* BaMg6Al2 (space group #123), substitutional tin on the magnesium site (Sn_Mg) (12-fold site), sublattice concentration 1/48: BLYP (remark: doubtful: it includes the strain energy of another functional's geometry) substitution energy -0.5 eV
* Hf2TiN3 (space group #11), substitutional carbon on the nitrogen site (C_N) (next to 5 Hf and 1 Ti), sublattice concentration 1/12: r²SCAN (remark: doubtful: two programs disagree under PBEsol) substitution energy 1.3 eV
* CaAu4Al8Si (space group #99), substitutional platinum on the gold site (Pt_Au) (site 4 of 4), sublattice concentration 1/8: HSE06 substitution energy -1.4 eV
* Mg2C3 (space group Pnnm), Re substituting for Mg, 1 in 16: r²SCAN substitution energy 4.5 eV
* chalcopyrite copper indium diselenide (space group #122), substitutional hafnium on the indium site (Hf_In), sublattice concentration 1/8: LDA (remark: doubtful: it includes the strain energy of another functional's geometry) substitution energy -0.2 eV
* strontium hafnate (SrHfO3) (space group #63), substitutional yttrium on the strontium site (Y_Sr) (8-fold site), sublattice concentration 1/8: HSE06 substitution energy 1.8 eV
* ScZrSnC (space group P-6m2), P substituting for C, 1 in 8: PBEsol substitution energy -0.6 eV
* Ir2CuZn5 (space group #139), substitutional ruthenium on the iridium site (Ru_Ir), sublattice concentration 1/8: vdW-DF-C09 (remark: doubtful: it includes the strain energy of another functional's geometry) substitution energy 0.4 eV
* NpTe (space group Fm-3m), Br substituting for Te, 1 in 16: PET-OMat-S (machine-learned potential) substitution energy 0.4 eV
* In5Ga3P4As4 (space group #156), substitutional tin on the indium site (Sn_In) (site 3 of 5), sublattice concentration 1/15: BEEF-vdW (remark: doubtful: it includes the strain energy of another functional's geometry) substitution energy 0.7 eV
* Mo3Zn (space group #223), substitutional vanadium on the molybdenum site, sublattice concentration 1/24: r²SCAN substitution energy 0.0 eV
* Zr2AuAg (space group #139), substitutional cadmium on the silver site (Cd_Ag), sublattice concentration 1/8: r²SCAN+SOC (remark: doubtful: it includes the strain energy of another functional's geometry) substitution energy -0.2 eV
* W6PtNi (space group #123), substitutional iron on the nickel site (Fe_Ni), sublattice concentration 1/4: r²SCAN substitution energy 0.7 eV
* TiCuAl5 (space group #160), substitutional zirconium on the titanium site (Zr_Ti), sublattice concentration 1/4: r²SCAN (remark: doubtful: it includes the strain energy of another functional's geometry) substitution energy 0.2 eV
* Zr3AlC2 MAX phase (space group P63/mmc), Ru substituting for Al, 1 in 6: r²SCAN-L (remark: doubtful: it includes the strain energy of another functional's geometry) substitution energy 1.0 eV
* MoNi2Si2 (space group #127), substitutional arsenic on the silicon site (As_Si), sublattice concentration 1/12: r²SCAN substitution energy 1.4 eV
* NiAs-type titanium monoselenide, substitutional tungsten on the titanium site (W_Ti), sublattice concentration 1/18: r²SCAN substitution energy 3.2 eV
* TiW7 (space group #229), substitutional hafnium on the titanium site (Hf_Ti), sublattice concentration 1/4: HSE06 substitution energy 0.8 eV
* SrLaY2Co (space group #10), substitutional zirconium on the lanthanum site (Zr_La), sublattice concentration 1/6: HSE06 substitution energy 0.7 eV
* SrMg4Pd2 (space group #136), substitutional gold on the palladium site (Au_Pd), sublattice concentration 1/8: r²SCAN substitution energy -0.2 eV
* Mn5Si3 (space group #193), substitutional cobalt on the manganese site (Co_Mn) (15-fold site), sublattice concentration 1/20: HSE06 (remark: doubtful) substitution energy -26.4 eV
* MgZr4InC2 (space group #187), substitutional zinc on the indium site (Zn_In), sublattice concentration 1/4: PBEsol substitution energy 1.0 eV
* Cd2Zn2S3Te (space group #160), substitutional selenium on the tellurium site (Se_Te), sublattice concentration 1/4: LDA (remark: doubtful: it includes the strain energy of another functional's geometry) substitution energy -0.8 eV
* MgLaCoAl2 (space group #123), substitutional nickel on the cobalt site (Ni_Co), sublattice concentration 1/8: r²SCAN+rVV10 substitution energy -0.2 eV